Formula, Symmetry, System, Method, Remark, Result
"clean NiSi(010) (Pnma setting, b the shortest axis)", -, "reaction BuSH → SBu* + H* (by S-H scission; BuSH = butanethiol), 1.13 nm² surface unit cell", optB88-vdW//r2SCAN+rVV10, r2SCAN+rVV10 missed its lab check on barriers; the slab has a lower form, energy barrier with respect to the adsorbed state 0.03 eV; saddle-point energy relative to the isolated reactants -1.18 eV
3-monolayer-thick MoSe2 film stacked as AbA CaC AbA, -, "stacking read from the bottom up, capitals denote anions, doped in a symmetric double-gate geometry, carrier temperature 300 K, ions clamped, steps taken as upper minus lower vacuum after extrapolating each to halfway between the outermost atomic planes", LDA, the same calculation in r2SCAN+rVV10 missed its lab check, potential step at a p-type carrier density of 3×10¹³ cm⁻² 0.0 mV; potential step at a p-type carrier density of 1×10¹³ cm⁻² 0.0 mV; potential step at a p-type carrier density of 0.3×10¹³ cm⁻² 0.0 mV; electrostatic potential jump in the absence of free carriers 0.0 mV; out-of-plane potential step at electron sheet concentration n_s = 0.3×10¹³ cm⁻² 0.0 mV; out-of-plane potential step at electron sheet concentration n_s = 1×10¹³ cm⁻² 0.0 mV
excess Al atom in borophosphosilicate glass with B/Si = 3/14 and P/Si = 2/14, -, "charge state +1, E_F at midgap, averaged over the lowest-energy site of each cell", DD-PBE0 on r2SCAN geometries, not checked against measurements; the glass is a bond-switching model, solution energy relative to a free Al atom -5.96 eV
"Si(100)-(2×1), with one OH and one H on each dimer, and every OH on the same side of the row, after replacing 1.7 OH per nm² by F", -, "removal of one surface atom as SiF(g), 1.18 nm² cell", RPBE//r2SCAN+rVV10, not checked against measurements; an upper bound, "energy required for removal at the least strongly held site found, any ligands being taken from the surface 5.25 eV"
amorphous In-Zn mixed oxide with a molar In-to-Zn ratio of 2:1, -, "O atom (bonded to 3 In and 1 Zn; to 2 In and 1 Zn without the defect; 2.97 Å from the defect) at an O vacancy holding one H (charge -1; as H on metal; the missing O was bonded to 3 In; nearest metals In at 1.5 Å, In at 2.1 Å, In at 2.4 Å, Zn at 2.4 Å and In at 3.6 Å)", HSE06 on r2SCAN geometries, "such values missed their lab check; a learned potential made the glass; it may ionize in a larger cell; metals trap two of the electrons, and in HSE06 such forms are almost never as stable as charge +1; includes a lasting rearrangement of the glass", oxygen-17 quadrupolar coupling C_Q -1.55 MHz
antipolar Pbca-ZrO2 with 3.12% of the host cations replaced by lutetium and 3.12% by tantalum, -, "zero stress, one Zr30LuTaO64 special quasirandom structure (SQS)", r2SCAN+rVV10, -, O effective coordination number 3.4; mean interatomic distance from O to its bonded neighbors 2.145 Å
alpha-quartz SiO2, -, "interstitial H atom adjacent to an interstitial F atom, charge +1, spin 1/2, about C1 symmetry, nucleus: F with 1 Si at 1.63 Å, part of the defect, 2.08 Å from the atom with the most spin", DD-PBE0 on HSE06 geometries, "HSE06, which gave the structure, may spread the hole too far", isotropic part of the fluorine-19 hyperfine coupling 255 MHz; anisotropic ¹⁹F hyperfine constant b (A∥ = a + 2b) 232 MHz; net unpaired spin inside the atomic Voronoi polyhedron 0.107 electrons
the gas-phase dissociation SiH2MeCl⁺ → SiHMeCl⁺ + H, -, -, ωB97M-V//ωB97X-D3(BJ), not checked against measurements, ΔE of dissociation at 0 K 0.60 eV
bare a-InGaZnO4 surface, -, "surface Zn atom (bonded to 4 O; 1.4 Å below the adsorbate-free surface's top heavy atom) beside reacted SiH2I2 (split into H2ISi (on O) and I (on Zn)), θ = 0.86 nm⁻²", r2SCAN ΔSCF on r2SCAN+rVV10 geometries, "its lab check passed, but had no case like this; one small patch, and a learned potential made the glass; its calibration, in a metal, may not carry over; other products may be lower", "Zn 2p3/2 BE (vs. E_vac of the adsorbate-free surface, one-point calibration to experiment) 1027.34 eV"
the gas-phase ligand exchange MoO2I2 + SiH2Cl2 → MoH(O)2I + SiHCl2I, -, -, transition-state theory with Eckart tunneling on ωB97M-V//ωB97X-D3(BJ), not checked against measurements, log10 of the high-pressure-limit rate constant (cm³ molecule⁻¹ s⁻¹) at 100 °C -30.6; log10 of the high-pressure-limit rate constant (cm³ molecule⁻¹ s⁻¹) at 200 °C -27.4; log10 of the high-pressure-limit rate constant (cm³ molecule⁻¹ s⁻¹) at 300 °C -25.3; log10 of the high-pressure-limit rate constant (cm³ molecule⁻¹ s⁻¹) at 400 °C -23.8
the gas-phase reaction CdH2 → Cd + H2, -, -, ωB97M-V, spin-contaminated, imaginary frequency of the transition state (absolute value) 435 cm⁻¹; shortest Cd-H distance in the transition state (breaking bond) 1.778 Å; longest Cd-H distance in the transition state (breaking bond) 1.955 Å; H-H distance of the forming bond at the TS 1.776 Å
gaseous RhCl2Br, -, name: bromodichlororhodium, ωB97M-V//ωB97X-D3(BJ), a ground state's spin is unsure, ground state multiplicity M 1
P substituting for Al at the (211) twin boundary in θ-CuAl2, -, "substituting on the most compressed Al site, one solute atom per 0.74 nm²", r²SCAN, not checked against measurements, "solute segregation energy, referenced to a substitutional site in bulk CuAl2 (negative values favour segregation) -0.12 eV"
LuAgSi, P-62m, r2SCAN structure, LAK + Boltzmann transport with a constant mean free path, the same calculation in r2SCAN missed its lab check; so anisotropic that a polycrystal's value can lie far from the mean, "weak-field ordinary Hall coefficient at 295 K with the magnetic field along the a axis -40.2 ×10⁻¹⁰ m³/C; 295 K low-field ordinary Hall coefficient (B along c, electrons negative, holes positive) 67.1 ×10⁻¹⁰ m³/C; directionally averaged low-field Hall coefficient R_0 at T = 295 K -4.41 ×10⁻¹⁰ m³/C"
a-Si3N4 with 4.3 NH2/nm² and 4.3 NH/nm², -, "reaction [C2H3O2]* + MoF6 → F* + [C2H3O2]MoF5 at a full inhibitor layer of acetic acid (bound by AcOH + NH2* → C2H3O2* + NH3; 4.3 per nm²), less one molecule per cell,, 1.16 nm² surface unit cell", HSE06-D3(BJ)//r2SCAN+rVV10, not checked against measurements; its edge-sharing tetrahedra may be unusually reactive; one patch of a glass that a learned potential made; the slab has a lower form, reaction energy from the separated reactants to the separated products 0.00 eV
"(Al, Si)-codoped Hf0.5Zr0.5O2 in the antipolar Pbca structure (12.5% and 6.25% cation substitution, respectively, with compensating vacancies at 3.12% of O sites)", -, "zero stress, one Hf13Zr13Al4Si2O62 special quasirandom structure (SQS)", LDA, not checked against measurements; the polar phase is strongly distorted, ΔE vs. Pca2_1 -21.6 meV per formula unit